According to hybrid DFT (HSE06), AuLi4 (space group I4/mmm) has an average DOS within approximately ±0.2 eV of the Fermi level of 0.299 states/eV per atom.